Relaxed structures from a DFT study of P on N's site at the threading edge (a-type) dislocation in GaN (P63mc)

They can include metastable forms and reference structures, such as a clean host or a free molecule. Learned potentials proposed many of the starting structures, and made any amorphous part.

The defect in the dipole's cell (Ga340N339P, charge -2), relaxed in r2SCAN:
680
Lattice="27.1075 0 -0.0001 1.6682 27.6389 -0.0003 0 0 10.3674" pbc="T T T"
Ga 19.435 0.145 0.015
Ga 22.784 0.156 0.008
Ga 16.053 0.314 0.011
Ga 26.208 0.355 0.01
Ga 2.513 0.549 0.009
Ga 12.651 0.538 0.008
Ga 5.909 0.706 0.008
Ga 9.266 0.706 0.007
Ga 17.815 2.933 0.005
Ga 21.121 2.877 0.005
Ga 24.439 2.931 0.004
Ga 0.711 3.094 0.005
Ga 14.46 3.095 0.004
Ga 4.132 3.296 0.005
Ga 11.051 3.313 0.004
Ga 7.595 3.474 0.006
Ga 27.394 8.524 -0.001
Ga 3.324 8.73 0.002
Ga 6.105 14.614 0
Ga 4.56 17.335 0.003
Ga 7.642 17.406 0.003
Ga 10.725 17.373 0
Ga 26.984 19.868 0.001
Ga 2.948 20.047 0.006
Ga 6.067 20.149 0.006
Ga 12.326 20.107 0.001
Ga 9.203 20.168 0.004
Ga 28.258 22.702 0.006
Ga 4.386 22.844 0.006
Ga 7.615 22.912 0.005
Ga 10.836 22.897 0.003
Ga 22.765 24.952 0.02
Ga 19.312 25.124 0.004
Ga 26.283 25.252 0.017
Ga 15.894 25.411 0.008
Ga 2.583 25.453 0.009
Ga 5.934 25.596 0.007
Ga 9.244 25.642 0.006
Ga 12.55 25.577 0.005
Ga 20.611 22.096 0.086
N 18.033 8.446 1.944
N 21.157 8.383 1.943
N 24.289 8.409 1.945
N 27.4 8.531 1.947
N 14.944 8.592 1.945
N 3.332 8.748 1.941
N 11.93 8.809 1.937
N 6.159 9.155 1.895
N 9.115 9.197 1.889
N 19.642 11.199 1.925
N 22.704 11.169 1.926
N 16.612 11.344 1.932
N 25.754 11.265 1.933
N 1.652 11.469 1.938
N 13.622 11.553 1.935
N 4.585 11.781 1.927
N 10.689 11.831 1.923
N 7.632 11.927 1.921
N 21.183 13.938 1.896
N 24.206 13.994 1.912
N 18.179 14.09 1.912
N 27.198 14.195 1.93
N 15.202 14.311 1.928
N 3.056 14.467 1.935
N 12.226 14.531 1.932
N 6.096 14.629 1.935
N 9.179 14.649 1.934
N 22.687 16.692 1.859
N 19.72 16.794 1.86
N 25.65 16.9 1.912
N 16.773 17.064 1.911
N 1.512 17.178 1.936
N 4.555 17.347 1.942
N 13.777 17.262 1.932
N 7.64 17.415 1.943
N 10.728 17.385 1.94
N 23.965 19.562 1.872
N 18.518 19.779 1.885
N 26.959 19.873 1.94
N 15.439 19.98 1.936
N 2.941 20.053 1.948
N 12.333 20.112 1.946
N 9.203 20.171 1.95
N 25.028 22.485 1.943
N 17.233 22.639 1.933
N 19.434 0.136 1.986
N 22.79 0.141 1.978
N 16.035 0.31 1.974
N 26.213 0.325 1.973
N 2.516 0.518 1.971
N 12.642 0.516 1.972
N 5.908 0.688 1.976
N 9.261 0.691 1.976
N 17.813 2.919 1.971
N 21.122 2.864 1.969
N 24.441 2.911 1.969
N 0.715 3.064 1.969
N 14.451 3.078 1.969
N 4.133 3.264 1.973
N 11.046 3.285 1.974
N 7.593 3.466 1.987
N 19.514 5.625 1.959
N 22.762 5.614 1.959
N 16.253 5.716 1.962
N 26.035 5.686 1.962
N 2.257 5.846 1.967
N 12.939 5.888 1.966
N 5.677 6.118 1.978
N 9.526 6.166 1.977
N 6.066 20.151 1.951
N 28.267 22.694 1.955
N 4.39 22.834 1.958
N 14.036 22.798 1.951
N 7.614 22.904 1.959
N 10.828 22.891 1.957
N 22.769 24.962 1.998
N 19.263 25.178 1.969
N 26.294 25.223 1.98
N 2.591 25.427 1.968
N 15.874 25.398 1.969
N 5.936 25.577 1.968
N 9.241 25.628 1.968
N 12.54 25.564 1.966
N 20.428 22.383 2.095
Ga 21.178 15.764 2.529
Ga 22.449 18.543 2.453
Ga 20.001 18.663 2.457
Ga 19.458 1.991 2.602
Ga 22.783 1.995 2.599
Ga 16.098 2.146 2.6
Ga 26.161 2.156 2.601
Ga 2.461 2.35 2.602
Ga 12.709 2.352 2.602
Ga 5.892 2.54 2.605
Ga 9.293 2.545 2.604
Ga 21.133 4.709 2.595
Ga 17.864 4.763 2.595
Ga 24.41 4.754 2.595
Ga 0.626 4.896 2.597
Ga 14.556 4.913 2.595
Ga 4.02 5.093 2.603
Ga 11.171 5.12 2.601
Ga 7.585 5.326 2.64
Ga 19.576 7.469 2.59
Ga 22.73 7.457 2.59
Ga 25.883 7.525 2.593
Ga 16.439 7.557 2.592
Ga 1.897 7.668 2.597
Ga 13.345 7.71 2.594
Ga 4.928 7.879 2.599
Ga 10.342 7.92 2.595
Ga 21.165 10.224 2.58
Ga 24.253 10.25 2.585
Ga 18.089 10.289 2.583
Ga 15.053 10.438 2.587
Ga 27.316 10.372 2.59
Ga 3.221 10.587 2.592
Ga 12.06 10.649 2.588
Ga 6.142 10.949 2.592
Ga 9.142 10.982 2.59
Ga 19.647 13.035 2.565
Ga 22.705 13.003 2.566
Ga 25.748 13.102 2.579
Ga 16.636 13.19 2.575
Ga 1.647 13.311 2.587
Ga 13.651 13.399 2.583
Ga 4.614 13.595 2.593
Ga 10.677 13.641 2.591
Ga 7.642 13.725 2.593
Ga 24.202 15.827 2.56
Ga 18.196 15.936 2.554
Ga 27.201 16.034 2.582
Ga 15.226 16.16 2.575
Ga 3.072 16.297 2.592
Ga 6.111 16.448 2.595
Ga 12.227 16.359 2.588
Ga 9.179 16.467 2.593
Ga 25.532 18.72 2.568
Ga 16.929 18.899 2.562
Ga 1.44 19.013 2.591
Ga 13.856 19.096 2.583
Ga 4.524 19.176 2.594
Ga 7.639 19.242 2.594
Ga 10.757 19.213 2.591
Ga 18.709 21.584 2.603
Ga 26.718 21.696 2.594
Ga 15.597 21.813 2.584
Ga 2.808 21.88 2.594
Ga 12.414 21.944 2.59
Ga 6.017 21.982 2.594
Ga 9.22 22.003 2.594
Ga 20.912 24.237 2.633
Ga 24.617 24.26 2.614
Ga 17.509 24.444 2.598
Ga 28.049 24.505 2.599
Ga 14.171 24.626 2.593
Ga 4.295 24.662 2.596
Ga 7.599 24.738 2.596
Ga 10.878 24.726 2.595
Ga 22.776 26.851 2.606
Ga 19.356 27.011 2.604
Ga 26.209 27.049 2.603
Ga 15.963 27.224 2.601
Ga 2.518 27.252 2.601
Ga 5.91 27.414 2.599
Ga 12.589 27.403 2.598
Ga 9.253 27.471 2.599
Ga 7.649 8.444 2.721
Ga 23.711 21.292 2.705
P 21.519 21.528 3.261
N 22.711 18.443 4.391
N 19.75 18.602 4.409
N 19.578 7.467 4.538
N 22.73 7.456 4.538
N 25.88 7.524 4.538
N 16.447 7.552 4.537
N 1.884 7.659 4.536
N 13.365 7.698 4.533
N 4.9 7.854 4.528
N 10.38 7.892 4.523
N 7.655 8.153 4.515
N 21.164 10.208 4.523
N 24.259 10.234 4.527
N 18.082 10.271 4.525
N 15.045 10.415 4.529
N 27.328 10.351 4.531
N 3.238 10.563 4.53
N 12.052 10.627 4.527
N 6.161 10.903 4.51
N 9.13 10.94 4.506
N 19.637 13.01 4.503
N 22.71 12.978 4.505
N 25.772 13.07 4.517
N 16.617 13.161 4.516
N 1.678 13.276 4.527
N 13.631 13.371 4.525
N 4.638 13.566 4.525
N 10.662 13.615 4.522
N 7.646 13.701 4.521
N 21.174 15.735 4.465
N 24.24 15.776 4.492
N 18.167 15.898 4.491
N 27.25 15.984 4.518
N 15.201 16.128 4.518
N 3.101 16.27 4.53
N 12.209 16.336 4.528
N 6.123 16.429 4.531
N 9.175 16.449 4.531
N 25.679 18.652 4.491
N 16.841 18.883 4.502
N 1.495 18.992 4.532
N 13.82 19.08 4.528
N 4.547 19.163 4.538
N 7.643 19.233 4.54
N 10.744 19.202 4.537
N 18.743 21.611 4.539
N 26.775 21.706 4.546
N 15.593 21.819 4.541
N 2.833 21.886 4.549
N 12.409 21.947 4.546
N 6.026 21.987 4.55
N 9.22 22.007 4.549
N 19.457 2.028 4.567
N 22.792 2.034 4.565
N 16.091 2.191 4.562
N 26.167 2.194 4.562
N 2.465 2.387 4.565
N 12.704 2.387 4.566
N 5.894 2.565 4.574
N 9.289 2.569 4.574
N 21.136 4.727 4.553
N 17.865 4.783 4.554
N 24.413 4.776 4.553
N 0.625 4.921 4.555
N 14.558 4.937 4.555
N 4.018 5.122 4.565
N 11.174 5.146 4.564
N 7.589 5.336 4.598
N 23.834 21.227 4.589
N 24.623 24.321 4.579
N 20.93 24.394 4.584
N 17.512 24.49 4.565
N 28.057 24.543 4.564
N 14.166 24.65 4.557
N 4.301 24.688 4.559
N 10.875 24.743 4.557
N 7.6 24.756 4.558
N 22.79 26.915 4.58
N 19.344 27.086 4.57
N 26.218 27.1 4.568
N 2.525 27.293 4.563
N 15.956 27.267 4.565
N 5.914 27.444 4.564
N 12.583 27.431 4.564
N 9.252 27.494 4.564
Ga 21.18 13.949 5.149
Ga 22.687 16.702 5.124
Ga 19.73 16.823 5.121
Ga 21.298 19.501 5.085
Ga 18.441 19.784 5.145
Ga 19.43 0.165 5.192
Ga 22.794 0.176 5.195
Ga 16.034 0.35 5.198
Ga 26.21 0.357 5.193
Ga 2.514 0.55 5.192
Ga 12.645 0.543 5.193
Ga 5.909 0.707 5.191
Ga 9.265 0.707 5.191
Ga 17.811 2.941 5.188
Ga 21.123 2.883 5.188
Ga 24.443 2.937 5.188
Ga 0.712 3.094 5.189
Ga 14.452 3.108 5.189
Ga 4.132 3.296 5.189
Ga 11.049 3.316 5.188
Ga 7.595 3.474 5.19
Ga 19.516 5.635 5.182
Ga 22.761 5.625 5.182
Ga 16.259 5.726 5.18
Ga 26.03 5.7 5.182
Ga 2.249 5.86 5.18
Ga 12.948 5.899 5.176
Ga 5.679 6.142 5.176
Ga 9.524 6.196 5.173
Ga 18.037 8.443 5.178
Ga 21.157 8.383 5.177
Ga 24.286 8.409 5.179
Ga 27.396 8.522 5.183
Ga 14.953 8.581 5.18
Ga 3.326 8.729 5.185
Ga 11.943 8.79 5.181
Ga 6.194 9.1 5.166
Ga 9.091 9.143 5.161
Ga 19.64 11.197 5.168
Ga 22.703 11.168 5.169
Ga 16.61 11.334 5.172
Ga 25.759 11.253 5.176
Ga 1.663 11.448 5.18
Ga 13.619 11.534 5.176
Ga 4.606 11.754 5.179
Ga 10.675 11.805 5.177
Ga 7.636 11.904 5.178
Ga 24.212 13.982 5.162
Ga 18.176 14.086 5.156
Ga 27.215 14.168 5.174
Ga 15.196 14.292 5.168
Ga 3.074 14.445 5.18
Ga 12.216 14.511 5.178
Ga 6.106 14.614 5.183
Ga 9.177 14.634 5.182
Ga 25.673 16.864 5.161
Ga 16.774 17.051 5.155
Ga 1.525 17.159 5.178
Ga 13.775 17.245 5.175
Ga 4.564 17.335 5.185
Ga 7.643 17.406 5.186
Ga 10.726 17.373 5.183
Ga 24.098 19.504 5.154
Ga 26.993 19.866 5.169
Ga 2.955 20.048 5.186
Ga 15.416 19.976 5.17
Ga 6.071 20.149 5.188
Ga 12.328 20.107 5.182
Ga 9.204 20.168 5.187
Ga 20.556 22.49 5.168
Ga 25.028 22.476 5.193
Ga 17.276 22.644 5.202
Ga 28.274 22.705 5.185
Ga 4.393 22.846 5.189
Ga 14.053 22.803 5.186
Ga 7.617 22.912 5.189
Ga 10.836 22.897 5.188
Ga 22.765 25.023 5.213
Ga 19.274 25.242 5.235
Ga 26.281 25.255 5.196
Ga 15.888 25.419 5.192
Ga 2.585 25.456 5.192
Ga 5.935 25.597 5.19
Ga 9.244 25.642 5.19
Ga 12.548 25.579 5.189
N 21.289 19.558 6.955
N 20.47 22.464 7.033
N 19.514 5.627 7.143
N 22.762 5.615 7.143
N 16.253 5.718 7.145
N 26.035 5.686 7.146
N 12.938 5.89 7.15
N 18.034 8.448 7.128
N 21.157 8.384 7.127
N 24.289 8.41 7.129
N 27.401 8.53 7.131
N 14.945 8.593 7.129
N 3.333 8.746 7.125
N 11.93 8.81 7.12
N 6.159 9.154 7.079
N 9.115 9.197 7.073
N 19.643 11.203 7.109
N 22.704 11.172 7.11
N 16.613 11.346 7.116
N 25.755 11.262 7.117
N 1.654 11.465 7.122
N 13.622 11.552 7.119
N 4.585 11.78 7.11
N 10.689 11.83 7.107
N 7.633 11.926 7.105
N 21.184 13.951 7.081
N 24.21 13.989 7.096
N 18.18 14.095 7.094
N 27.203 14.185 7.113
N 15.201 14.31 7.111
N 3.058 14.464 7.119
N 12.225 14.53 7.116
N 6.098 14.628 7.119
N 9.179 14.648 7.118
N 22.7 16.697 7.052
N 19.721 16.822 7.054
N 25.673 16.884 7.096
N 16.764 17.07 7.096
N 1.522 17.175 7.12
N 4.56 17.347 7.126
N 13.771 17.262 7.116
N 7.641 17.415 7.127
N 10.726 17.385 7.124
N 24.116 19.512 7.072
N 18.393 19.816 7.078
N 27.017 19.881 7.116
N 15.388 19.99 7.112
N 2.966 20.058 7.129
N 12.315 20.116 7.127
N 6.073 20.153 7.133
N 9.2 20.173 7.132
N 25.056 22.508 7.137
N 17.263 22.636 7.144
N 28.281 22.701 7.14
N 4.396 22.838 7.142
N 14.043 22.8 7.139
N 7.616 22.906 7.142
N 10.83 22.893 7.141
N 19.437 0.141 7.164
N 22.791 0.144 7.167
N 16.033 0.321 7.164
N 26.215 0.327 7.157
N 2.517 0.519 7.155
N 12.641 0.518 7.157
N 5.908 0.689 7.16
N 9.261 0.691 7.16
N 17.813 2.921 7.154
N 21.123 2.867 7.153
N 24.442 2.912 7.154
N 0.716 3.065 7.153
N 14.45 3.082 7.154
N 4.134 3.264 7.157
N 11.046 3.286 7.158
N 7.593 3.467 7.171
N 2.257 5.846 7.151
N 5.677 6.118 7.162
N 9.525 6.167 7.16
N 22.79 24.963 7.191
N 19.262 25.204 7.195
N 26.301 25.229 7.16
N 2.594 25.43 7.152
N 15.874 25.401 7.152
N 5.937 25.578 7.151
N 9.241 25.629 7.151
N 12.541 25.565 7.151
Ga 19.649 13.041 7.749
Ga 21.178 15.781 7.716
Ga 24.216 15.815 7.743
Ga 18.192 15.941 7.735
Ga 22.629 18.517 7.696
Ga 19.814 18.684 7.675
Ga 16.859 18.918 7.748
Ga 18.893 21.62 7.712
Ga 19.46 1.991 7.784
Ga 22.782 1.996 7.784
Ga 16.098 2.15 7.787
Ga 26.162 2.158 7.784
Ga 2.462 2.351 7.786
Ga 12.709 2.353 7.786
Ga 5.892 2.541 7.789
Ga 9.293 2.546 7.788
Ga 21.134 4.71 7.779
Ga 17.864 4.764 7.778
Ga 24.41 4.755 7.779
Ga 0.626 4.896 7.781
Ga 14.555 4.915 7.78
Ga 4.02 5.093 7.787
Ga 11.171 5.121 7.785
Ga 7.585 5.326 7.824
Ga 19.576 7.47 7.774
Ga 22.73 7.458 7.774
Ga 25.883 7.526 7.777
Ga 16.44 7.558 7.775
Ga 1.898 7.668 7.781
Ga 13.345 7.711 7.778
Ga 4.929 7.878 7.783
Ga 10.342 7.92 7.779
Ga 21.165 10.225 7.765
Ga 18.09 10.291 7.767
Ga 24.252 10.251 7.769
Ga 15.054 10.439 7.771
Ga 27.316 10.37 7.775
Ga 3.223 10.585 7.776
Ga 12.06 10.649 7.772
Ga 6.143 10.948 7.776
Ga 9.142 10.981 7.774
Ga 22.703 13.007 7.751
Ga 25.751 13.097 7.765
Ga 16.637 13.192 7.759
Ga 1.652 13.305 7.772
Ga 13.651 13.398 7.767
Ga 4.616 13.593 7.777
Ga 10.677 13.64 7.774
Ga 7.643 13.724 7.777
Ga 27.219 16.018 7.767
Ga 15.221 16.159 7.758
Ga 3.08 16.293 7.775
Ga 6.114 16.446 7.779
Ga 12.223 16.357 7.772
Ga 9.179 16.466 7.777
Ga 25.649 18.692 7.776
Ga 1.481 19.012 7.774
Ga 13.829 19.098 7.768
Ga 4.538 19.175 7.779
Ga 7.641 19.242 7.779
Ga 10.749 19.214 7.776
Ga 23.836 21.212 7.815
Ga 26.753 21.695 7.783
Ga 15.622 21.813 7.763
Ga 2.819 21.882 7.778
Ga 12.419 21.946 7.772
Ga 6.021 21.983 7.778
Ga 9.221 22.004 7.777
Ga 20.938 24.098 7.81
Ga 24.626 24.28 7.799
Ga 17.52 24.443 7.777
Ga 28.053 24.512 7.782
Ga 14.175 24.626 7.776
Ga 4.298 24.665 7.78
Ga 7.6 24.74 7.78
Ga 10.879 24.727 7.778
Ga 22.77 26.844 7.79
Ga 19.364 27.015 7.8
Ga 26.211 27.053 7.787
Ga 15.966 27.225 7.785
Ga 2.52 27.254 7.785
Ga 5.91 27.416 7.783
Ga 12.589 27.403 7.782
Ga 9.253 27.471 7.783
Ga 7.649 8.443 7.904
N 21.175 15.739 9.644
N 22.636 18.502 9.636
N 19.77 18.61 9.621
N 23.699 21.323 9.64
N 26.165 2.192 9.745
N 2.464 2.386 9.749
N 12.708 2.382 9.75
N 21.135 4.722 9.738
N 17.866 4.776 9.738
N 24.41 4.771 9.738
N 0.624 4.92 9.739
N 14.563 4.928 9.74
N 4.018 5.122 9.749
N 11.176 5.144 9.748
N 16.448 7.549 9.721
N 19.578 7.465 9.722
N 22.73 7.455 9.722
N 25.879 7.523 9.722
N 1.883 7.66 9.72
N 13.366 7.694 9.717
N 4.899 7.855 9.712
N 10.38 7.891 9.707
N 7.654 8.153 9.698
N 21.165 10.209 9.707
N 24.258 10.235 9.71
N 18.083 10.27 9.708
N 15.046 10.415 9.712
N 27.325 10.354 9.715
N 3.235 10.565 9.715
N 12.052 10.626 9.711
N 6.16 10.903 9.694
N 9.129 10.939 9.69
N 19.638 13.011 9.687
N 22.71 12.982 9.688
N 25.766 13.079 9.703
N 16.618 13.161 9.699
N 1.672 13.283 9.712
N 13.631 13.37 9.709
N 4.636 13.567 9.708
N 10.661 13.614 9.706
N 7.645 13.701 9.704
N 24.225 15.799 9.673
N 18.168 15.9 9.67
N 27.232 16.001 9.704
N 15.199 16.126 9.701
N 3.096 16.271 9.714
N 12.207 16.335 9.711
N 6.121 16.429 9.716
N 9.173 16.449 9.715
N 25.631 18.694 9.702
N 16.832 18.88 9.693
N 1.483 18.994 9.718
N 13.816 19.079 9.716
N 4.541 19.164 9.724
N 7.64 19.233 9.724
N 10.742 19.202 9.722
N 18.78 21.608 9.696
N 26.746 21.701 9.735
N 15.596 21.81 9.723
N 2.822 21.885 9.734
N 12.409 21.946 9.729
N 6.022 21.986 9.734
N 9.219 22.006 9.732
N 17.513 24.473 9.747
N 28.054 24.54 9.747
N 14.17 24.647 9.741
N 4.299 24.686 9.743
N 10.876 24.742 9.741
N 7.6 24.756 9.742
N 2.523 27.291 9.748
N 15.963 27.256 9.75
N 5.913 27.443 9.748
N 12.585 27.429 9.749
N 9.253 27.493 9.748
N 19.457 2.011 9.751
N 22.786 2.019 9.75
N 16.103 2.165 9.75
N 5.894 2.565 9.758
N 9.29 2.568 9.758
N 7.59 5.335 9.782
N 20.98 24.064 9.811
N 24.63 24.324 9.764
N 22.77 26.866 9.767
N 19.379 27.011 9.767
N 26.216 27.095 9.752
Ga 6.194 9.101 10.35
Ga 9.091 9.143 10.345
Ga 21.18 13.953 10.332
Ga 24.206 13.998 10.347
Ga 18.177 14.088 10.341
Ga 22.67 16.725 10.314
Ga 19.733 16.822 10.305
Ga 16.774 17.045 10.339
Ga 24.035 19.594 10.321
Ga 21.257 19.691 10.257
Ga 18.435 19.781 10.304
Ga 17.287 22.628 10.34
Ga 19.516 5.632 10.366
Ga 22.76 5.623 10.366
Ga 16.261 5.723 10.364
Ga 26.028 5.698 10.365
Ga 2.248 5.86 10.363
Ga 12.951 5.895 10.36
Ga 5.678 6.142 10.36
Ga 9.526 6.195 10.357
Ga 18.037 8.442 10.361
Ga 21.157 8.383 10.361
Ga 24.286 8.41 10.363
Ga 14.954 8.579 10.364
Ga 11.944 8.787 10.365
Ga 19.641 11.198 10.351
Ga 22.704 11.171 10.353
Ga 16.61 11.333 10.356
Ga 25.756 11.259 10.36
Ga 1.66 11.452 10.365
Ga 13.619 11.532 10.36
Ga 4.605 11.755 10.363
Ga 10.675 11.804 10.361
Ga 7.636 11.904 10.361
Ga 27.208 14.179 10.36
Ga 15.195 14.291 10.352
Ga 3.072 14.446 10.365
Ga 12.216 14.51 10.362
Ga 9.176 14.634 10.366
Ga 25.653 16.887 10.353
Ga 1.52 17.16 10.364
Ga 13.774 17.243 10.359
Ga 15.412 19.974 10.36
Ga 24.982 22.476 10.355
Ga 14.056 22.8 10.364
